At the PET-OMAD-S+D3(BJ) (machine-learned potential) level, ordered In0.5Al0.125Ga0.375S0.375Se0.625 (Pm, monoclinic) shows a shear modulus (VRH average) of 17.92 GPa, a VRH-averaged elastic modulus E of 46.22 GPa, an ω_max(Γ) of the simulation cell of 383.5 1/cm, a formation energy referenced to the Pm phases of In4Ga4S3Se5 and In4Al4S3Se5 of -0.260 meV/atom and a Poisson's ratio (Hill) of 0.289.